Computed values

[rev-vdW-DF2] C2H5* + O* -> C2H4* + OH* on Ru (10-15): breaking C-H bond distance at the TS = 1.42 Å, TS H···O distance (bond formation) = 1.35 Å, rigid-slab imaginary frequency at the first-order saddle point, given as a positive number = 1478 cm-1, Bader charge on the adsorbate in the transition state (net) = -0.79 e, ZPE difference between transition state and initial state = -0.12 eV
[CCSD(T)//PBE0-D3(BJ)] gas-phase reaction HfMe4 + H2O → HfMe3(OH) + CH4 (remark: not checked against measurements; a structure keeps a stray imaginary mode; the reactants first form a complex; the barrier from the reactants' complex may be much higher): one-step enthalpic barrier at 298 K, measured from the isolated reactants = -11.8 kJ mol⁻¹
[r2SCAN+rVV10] Cu (111), bare, reaction [CH3S]* + Ru(EtCp)2 → EtCp* + [CH3S]Ru(EtCp) (Ru(EtCp)2 = bis(ethylcyclopentadienyl)ruthenium) at a full inhibitor layer of methanethiol (bound by MeSH → CH3S* + ½ H2; 6.1 per nm²), less one molecule per cell,, lateral cell area: 1.48 nm² (remark: not checked against measurements; a lower path may exist; from a constrained structure, not a true saddle; the products lie above the transition state): TS energy relative to separated reactants = 2.18 eV
[harmonic transition-state theory on optB88-vdW//rev-vdW-DF2] the reaction CNH* → NH* + C* on Ni/Si-terminated NiSi(111) (remark: the same calculation in rev-vdW-DF2 missed its lab check on barriers): log10 of the forward rate coefficient in s⁻¹ at 200 °C = -1.6, log10 of the forward rate coefficient in s⁻¹ at 300 °C = 1.0, log10 of the forward rate coefficient in s⁻¹ at 400 °C = 2.8
[r2SCAN-D4//ωB97X-D3(BJ)] gaseous TiF(OH)2⁻, singlet, anion of: fluorodihydroxotitanium: Eel(S = 1) − Eel(S = 0) = 0.17 eV
[scalar-relativistic CCSD(T)] neutral Be atom interacting with a neutral Ca atom in vacuum, lowest potential curve found, separated-atom asymptote set to zero (remark: not checked against measurements): interaction potential at an internuclear distance of 0.7 Å = 102.4 eV, interaction potential at an internuclear distance of 0.8 Å = 67.22 eV, interaction potential at an internuclear distance of 0.9 Å = 43.99 eV, interaction potential at an internuclear distance of 1 Å = 29.22 eV, interaction potential at an internuclear distance of 1.1 Å = 20.03 eV, interaction potential at an internuclear distance of 2 Å = 2.659 eV
[r2SCAN with HSE06 band edges] alpha-N4Si3, Li atom occupying a Si lattice site (LiSi), Wyckoff 6c, CN = 4 (N), d_avg = 1.74 Å (remark: a charge may not be stable; the carriers may be the host's own; the host's gap may be too narrow): (3+/2+) triple donor level above the valence band = 0.09 eV, (3+/2+) triple donor level below the conduction band = 6.04 eV
[HSE06 on r2SCAN+rVV10 geometries] a (110) superlattice of rutile TiO2 and ZrO2, 1 and 1 cation planes in turn, stress-free, space group Pc (remark: not checked against measurements): calculated Eg = 3.97 eV
[harmonic transition-state theory on rev-vdW-DF2] reaction Mo(CH3NCH2)(N(CH3)2)3* → Mo(N(CH3)2)3* + CH3NCH2* on Mo(321) (remark: this method missed its lab check on barriers): log10 of the forward rate coefficient in s⁻¹ at 200 °C = 9.8, log10 of the forward rate coefficient in s⁻¹ at 300 °C = 10.2, log10 of the forward rate coefficient in s⁻¹ at 400 °C = 10.4, log10 of the reverse rate constant in s⁻¹ at 300 °C, per site at unit coverages = -5.9
[ωB97M-V//ωB97X-D3(BJ)] the gas-phase dissociative ionization e⁻ + GeCl(OH)3 → GeCl(OH)2 + OH⁺ + 2 e⁻ (remark: not checked against measurements): thermochemical threshold Eth(0 K) = 17.27 eV
[PBEsol on HSE06 geometries] diamond cubic Si (space group Fd-3m), C interstitial complexed with an O interstitial (C_i–O_i), charge +1, spin 1/2, about Cs symmetry, nucleus: Si with 4 Si at 2.33 to 2.36 Å, 5.15 Å from the atom with the most spin, mean of 2 alike (remark: sensitive to the k-mesh; the isotropic part lacks core polarization): ²⁹Si Fermi contact term = -7.78 MHz, ²⁹Si anisotropic HFCC A_aniso (A∥ = A_iso + 2A_aniso) = -1.58 MHz
[r2SCAN ΔSCF on r2SCAN+rVV10 geometries] bare (110)-oriented tungsten surface, Si atom (in C3H9Si; bonded to 3 C, and to 3 W of the surface) of reacted SiHMe3 (split into C3H9Si (on W) and H (on W)), 0.88 nm⁻² coverage (remark: its lab check passed, but had no case like this; other products may be lower): binding energy Eb of the silicon 2p3/2 level with respect to the Fermi energy after calibration to one experimental line = 99.85 eV
[r2SCAN+rVV10] amorphous TiO2 with 4.1×10¹⁴ OH/cm², reaction O-H* + Ti(NMe2)4 → O-Ti(NMe2)3* + HNMe2 (Ti(NMe2)4 = tetrakis(dimethylamido)titanium) at a full inhibitor layer of bis(dimethylamino)dimethylsilane (bound by SiMe2(NMe2)2 + H* → SiC4H12N* + C2H7N; 2.0 per nm²), less one molecule per cell,, lateral cell area: 1.46 nm² (remark: an unconfirmed saddle; one patch of a glass that a learned potential made): d(H–N) of the reacting pair at the TS = 1.88 Å, d(Ti–O) of the reacting pair at the TS = 2.37 Å, d(O–H) of the reacting pair at the TS = 0.99 Å, d(Ti–N) of the reacting pair at the TS = 2.05 Å
[BEEF-vdW + harmonic transition-state theory on rescaled rev-vdW-DF2 geometries and vibrations] outward transport of hydrogen atoms at the Al3Ta (110) facet terminated by aluminum, without tunnelling corrections, from the most favourable site 2.15–4.3 Å deep to the most favourable one in the first 2.15 Å below the surface, 1.4 H atoms/nm² (remark: not checked against measurements): log₁₀[k(200 °C)/s⁻¹] = 9.2, log₁₀[k(300 °C)/s⁻¹] = 9.9, log₁₀[k(400 °C)/s⁻¹] = 10.3
[CCSD(T)//ωB97X-D3(BJ)] the gas-phase dissociative electron attachment e⁻ + SiCl3Br → SiCl2Br + Cl⁻ (remark: not checked against measurements): thermochemical threshold Eth(0 K) = 1.10 eV
[HSE06 hybrid DFT] V_O near the a-SiO2/a-InGaZnO4 interface, 0.8 Å into the amorphous InGaZnO4 from interface 1, total charge +2, reaction: among the atoms of H in the O vacancy + H on a nearby anion, a step that breaks In-O, Zn-O, Zn-O, O-H and Si-H and forms Ga-O, In-O, Zn-O, O-H and Si-H (remark: one path at one site in one model; a more direct path may be much lower; an end point may not be fully relaxed; may include a change elsewhere in the stack; more than one step, with one saddle converged; not checked against measurements): Ea,rev = 0.96 eV
[r2SCAN+rVV10] amorphous SiO2 with 4.1×10¹⁴ OH/cm², reaction O-H* + SnCl4 → O-SnCl3* + HCl, lateral cell area: 1.45 nm² (remark: one patch of a glass that a learned potential made; the slab has a lower form): atoms-in-molecules (AIM) charge of the reacting Sn atom at the transition state = 2.20 e, atoms-in-molecules (AIM) charge of the reacting Cl atom at the transition state = -0.63 e
[LAK on r2SCAN geometries] amorphous In-Ga-Zn oxide (In:Ga:Zn = 5:1:3), O atom (bonded to 3 In and 1 Zn at 1.99 to 2.54 Å), defect-free, quenched sample 4 (remark: such values missed their lab check; a learned potential made the glass; the sign means little, as η is near 1): ¹⁷O C_Q = -2.56 MHz
[HSE06 + Boltzmann transport with a constant mean free path] Ti3Ni4 (space group R-3), r2SCAN structure (remark: the same calculation in r2SCAN missed its lab check): ordinary Hall effect (OHE) coefficient in a weak a-axis magnetic field at 295 K (negative for electrons) = 3.00 ×10⁻¹⁰ m³/C, weak-field ordinary Hall constant at 295 K for a c-axis field (positive if hole-like) = 3.15 ×10⁻¹⁰ m³/C, ordinary RH at 295 K (low-field limit, directional average, negative if electron-like) = 3.05 ×10⁻¹⁰ m³/C
[a collision-limit estimate on r2SCAN-D4//PBE0-D3(BJ)] the gas-phase reaction [Ca(OtBu)2]2 → 2 Ca(OtBu)2 (remark: not checked against measurements): log10(k∞,max/s⁻¹) at 200 °C = -7.0, log10(k∞,max/s⁻¹) at 300 °C = -1.9, log10(k∞,max/s⁻¹) at 400 °C = 1.6
[LAK on r2SCAN geometries] amorphous InGaZnO4 quenched at 270 K/ps, Zn atom (bonded to 5 O; 3.17 Å from the defect) at an O vacancy (charge +2; the missing O was bonded to 1 In, 1 Ga and 2 Zn; nearest metals In at 2.4 Å, Zn at 2.4 Å, Ga at 2.6 Å, Zn at 3.0 Å and Zn at 3.2 Å) (remark: such values missed their lab check; a learned potential made the glass): ⁶⁷Zn NQCC (C_Q) = -24.0 MHz
[optB88-vdW//r2SCAN+rVV10] native oxide of molybdenum, modeled as amorphous MoO3 with 4.1 OH per nm², tricarbonyl(1,3-cyclohexadiene)ruthenium adsorbed, lateral cell area: 1.46 nm² (remark: not checked against measurements; an electron probably moves on adsorption; one patch of a glass that a learned potential made): E_ads of the molecule (negative = bound) = -1.22 eV
[ωB97M-V/C-PCM//B3LYP-D4 with no outer waters] aqueous-phase equilibrium with reactants [Cu(H2O)4]⁺ + CH4N2O and products [Cu(CH4N2O)(H2O)2]⁺ + 2 H2O, ligand, in any protonation state: urea (remark: the same calculation in ωB97M-V/SMD missed its lab check): log K for binding at 25 °C = 1.3
[r2SCAN meta-GGA] polar orthorhombic (Pca21) ZrO2 with Gd on 6.25% of the cation sites and compensating vacancies on 1.56% of the O sites, (111) film at -1% biaxial strain, one quasi-random Zr30Gd2O63 cell, lowest unconstrained path found for polarization reversal in 32 formula units (remark: not checked against measurements): activation barrier for ferroelectric switching = 17.2 meV per formula unit
[GGA-PBEsol] O at the coincidence interface of Mo(110) with Ti-terminated TiN(111), one solute atom per 0.98 nm², matched at 14:13 surface cells, rotated by 0.8°, TiN strained by 0.2% and -2.7% (remark: the same calculation in r2SCAN missed its lab check; an idealized interface, with no sites tried inside the TiN): Rice-Wang change in work of separation per solute atom, solute on the Mo fracture surface (negative if embrittling) = -0.92 eV
[HSE06 hybrid DFT] H interstitial in amorphous In-Ga-Zn-O (In:Ga:Zn = 3:1:2), averaged over samples, Fermi level at EC, chemical potential from ½H2 (remark: a learned potential made the glass; not checked against measurements): site-minimum formation energy, charge +1 = -1.30 eV, formation energy at the most stable site in charge state -1 (hydride only at charge -1) = 0.80 eV
[optB88-vdW//rev-vdW-DF2] CH3O(a) → HCHO(a) + H(a) on the Ir(211) facet (remark: the same calculation in rev-vdW-DF2 missed its lab check): transition-state energy relative to the adsorbed reactant = 0.53 eV
[ωB97M-V/SMD//B3LYP-D4 with no outer waters] [Co(C5H10NO2S)(H2O)3]⁺(aq), octahedral, quartet, ligand bound by 1 amine N, 1 carboxyl O and 1 thioether S; ligand, in any protonation state: L-methioninate: highest occupied orbital eigenvalue εH = -8.866 eV, ε_LUMO (orbital may be diffuse) = 0.519 eV, continuum solvation energy = -392.0 kJ mol⁻¹, dipole moment (origin at the center of mass) = 19.12 D
[rev-vdW-DF2//r2SCAN+rVV10] Re(0001) with 1.0 Cl per nm² on its terrace, etch step *Re + *Cl → ReCl(g) (the Re is an adatom, and takes Cl from the terrace), 1.05 nm² cell (remark: not checked against measurements; the open-shell product is less sure): largest cumulative energy rise from any state to a later one on the reaction and desorption pathway = 7.29 eV
[ωB97M-V//ωB97X-D3(BJ)] gas-phase dissociative ionization e⁻ + nBuSH → nBu⁺ (rearranged) + SH + 2 e⁻, parent molecule: 1-butanethiol (remark: not checked against measurements): thermochemical threshold Eth(0 K) = 10.10 eV
[DD-PBE0 on HSE06 geometries] monoclinic ZrO2 (space group P21/c), N on O's site next to interstitial H, charge -1, spin 1/2, on the O site with 3 Zr at a mean 2.09 Å, about C1 symmetry, nucleus: H with 1 N at 1.03 Å and 2 Zr at 2.41 to 2.49 Å, part of the defect, 2.41 Å from the atom with the most spin (remark: this charge is never the stable one): isotropic component of the ¹H hyperfine tensor = 6.14 MHz, T(¹H) (A∥ = A_iso + 2T) = 2.05 MHz, Voronoi spin population of the atom = 0.012 electrons
[ωB97M-V//r2SCAN+rVV10] AlMe3 adsorbed on bare AlN(10-10), molecular adsorbate, areal density 1.08 nm⁻² (remark: not checked against measurements; at best metastable, as a reacted form is lower in r2SCAN+rVV10): adsorption energy relative to half a TMA dimer in the gas phase = -2.57 eV